Calculated properties

Q: What does derived from AMSET without the carriers' screening of phonons (r2SCAN's bands fitted to HSE06's, with spin-orbit coupling), and from the phonons' Boltzmann equation (r2SCAN+rVV10) give for bismuth scandium sulfide (BiScS3) (R3c)?
A: The peak figure of merit with holes at 600 K for the lattice scaled from 300 K is 0.292.